First-principles data

Task: estimate the DFT-r2SCAN result for brownmillerite-type Ca2Al2O5.
Answer: bulk modulus B 155 GPa

Q: What does DFT-HSE06 give for monoclinic Ag3In2GaSe6 (C2)?
A: The magnetic moment is 0.00 μB/atom.